| Formula | Symmetry | Method | Result |
|---|---|---|---|
| NbMnCl6 | #15 | r2SCAN+U+rVV10 | volume 24.8 Å^3/atom |
| Co6W7 | #166 | PBE | theoretical density 15.77 g/cc; E_hull (compound itself excluded from the hull) 5 meV/atom; cohesive energy per atom 6.89 eV atom⁻¹; density of states at the Fermi level 0.94 per eV per atom |
| Co4CaBaO7 | #1 | r2SCAN+U | ΔHf -1.83 eV atom⁻¹ |
| AlIr2LaSi | #129 | PBE | volume 18.3 Å^3/atom |
| MgHfN2 | R-3m | DD-r2SCANH with spin-orbit coupling | calculated band-gap energy 2.43 eV |
| Fe2BaO4 | #182 | PBE | ΔHf -1.85 eV atom⁻¹ |
| W2HI2Br3 | #40 | r2SCAN+U+rVV10 | volume 31.2 Å^3/atom |
| HAsOBr2 | P-1 | rev-vdW-DF2 | calculated band-gap energy 2.57 eV |
| Fe2CuO6 | #149 | r²SCAN | volume 9.2 Å^3/atom |
| NaOH·3H2O | #8 | r²SCAN | calculated band-gap energy 4.89 eV |
| AlTlTe2 | #140 | PBE | calculated smallest direct band-gap energy Eg,dir 0.65 eV |
| MgRb2Br4 | #139 | r2SCAN+rVV10 | shear modulus μ 9 GPa; tensile modulus 23 GPa |